Calculated properties

At the PBEsol level, Sr2Sb2O2Te3 in C2/m, no. 12 shows a formation energy per atom of -1.40 eV per atom.
At the WC level, YScAs(101) in P4/nmm, no. 129 (10.8 Å thick layer) (remark: doubtful: it includes the strain energy of another functional's geometry) shows a γ_surf of 1.68 J/m².
According to PBEsol, neutral Ge on the Mn site (site 2 of 3) in Mn5Co6Ge in Immm, no. 71 (supercell of 24 atoms) has a mean density of states in a window of roughly ±0.4 eV centred on EF of 0.590 states/eV per atom, a near-EF spin polarization of 75.59 %, a total spin magnetic moment of the cell of 38.99 μB and a largest local spin magnetic moment μ_spin of 2.864 μB.
According to PBEsol, Mo incorporated on the Ta sublattice (site 2 of 7) in Ta15Nb in Cmmm, no. 65 (1 out of 45) has a ΔE_sub of -0.34 eV.
According to MGGAC, a neutral missing Ga atom (site 2 of 3) in Ga5Al3AsSb7 in Pmm2, no. 25 (supercell of 32 atoms) has a calculated maximum gap around the Fermi energy of 0.945 eV and a calculated HOMO-LUMO energy gap ΔEHL of 0.000 eV.
At the PBEsol level, the (110) surface of Ti2TaIr in P4/mmm (4.4 Å film) shows a vacuum work function of 4.33 eV.
At the vdW-DF2 level, Si incorporated on the P sublattice (site 4 of 4) in B3P2Sb in P3m1, no. 156 (1 out of 16) shows a calculated maximum gap around the Fermi energy of 0.610 eV and a calculated HOMO-LUMO energy gap ΔEHL of 0.000 eV.
At the MACE-MPA-0 (machine-learned potential) level, the (10-10) surface of MgLaRu in P-62m (12.5 Å film) shows a γ_surf of 0.90 J/m².
At the PBEsol level, IrBiSb in P21/c, no. 14 shows a calculated bandgap of 0.00 eV.
According to HSE06, Nb3Al2(100) in P4/mbm, no. 127 (10.4 Å thick layer) has a calculated bandgap of 0.00 eV.
According to TM, Sc3PTe(010) in P21/m, no. 11 (3.9 Å thick layer) has a vacuum work function of 3.36 eV.
According to r2SCAN, C incorporated on the N sublattice (site 1 of 4) in Sn3Ge2SiN8 in R3m, no. 160 (1 out of 32) has a ΔE_sub of 3.42 eV.
According to PET-MAD-S 1.6 (machine-learned potential), a neutral Si-on-N antisite (site 1 of 2) in Hf4SiN3 in P63/mmc (64-atom cell, from the pure elements) has a defect formation energy of 5.08 eV.
At the r2SCAN level, Sc2CoGa(110) in Fm-3m, no. 225 (6.8 Å thick layer) (remark: not the ground state) shows a mean density of states in a window of roughly ±0.2 eV centred on EF of 0.643 states/eV per atom, a near-EF spin polarization of 0.48 % and a largest local spin magnetic moment μ_spin of 1.645 μB.
At the PET-OMat-S (machine-learned potential) level, Ni3Cu5In4 in P-3m1 shows an average volume per atom of 14.6 Å3/atom.
According to BEEF-vdW, In2SnBi2 in C2/m (remark: doubtful: it includes the strain energy of another functional's geometry) has a formation energy per atom of 0.07 eV per atom.
According to WC, the (100) surface of RbNaO in P4/nmm (6.1 Å film) has an EA of 1.48 eV.
According to PET-MAD-S 1.6 (machine-learned potential), Ru3GeSi2 in P4/mmm has a Voigt–Reuss–Hill shear modulus of 121.6 GPa, a VRH-averaged elastic modulus E of 307.8 GPa, an elastic constant C11 of 435.0 GPa, an elastic constant C12 of 112.4 GPa, an elastic constant C13 of 112.5 GPa and an elastic constant C33 of 420.2 GPa.
At the HSE06 level, As incorporated on the Sb sublattice in K3Ag3Sb2 in R-3m, no. 166 (1 out of 8) shows a calculated maximum gap around the Fermi energy of 1.793 eV and a calculated HOMO-LUMO energy gap ΔEHL of 1.793 eV.
According to PET-OMat-S (machine-learned potential), Y2InN in Cmcm, no. 63 has a formation energy per atom of -1.12 eV per atom.
According to SCAN, Cd5SeTe4 in I-4, no. 82 (remark: doubtful: it includes the strain energy of another functional's geometry) has a formation energy per atom of -0.52 eV per atom.
According to r2SCAN+SOC, MgHfZn(100) in P4/nmm, no. 129 (6.4 Å thick layer) has a mean density of states in a window of roughly ±0.2 eV centred on EF of 0.694 states/eV per atom.
At the r2SCAN level, a (110)-oriented film of YScAgCu (~10 Å thick, outermost Y replaced by Lu) shows a vacuum work function of 3.56 eV.
According to r2SCAN, Co incorporated on the Ni sublattice in Rb3NiO2 in P42/mnm, no. 136 (1 out of 4) has a ΔE_sub of -0.28 eV.